compound, case, functional, remark, quadrupole coupling C_Q of ²H [MHz], field-gradient asymmetry η
non-crystalline InGaZnO4, "H atom (of a hydroxyl; nearest O at 0.965 and 2.32 Å; its O has Zn at 1.97 Å (which has 4 O), Zn at 2.05 Å (5 O)) at interstitial H (charge -1; as a hydroxyl; nearest metals Zn at 2.3 Å, Zn at 2.5 Å, Ga at 2.6 Å, Zn at 2.6 Å and Ga at 2.7 Å)", HSE06 on r2SCAN geometries, "such values missed their lab check, which had only other elements; a learned potential made the glass; metals trap two of the electrons, and in HSE06 such forms are almost never as stable as charge +1", 0.303, 0.06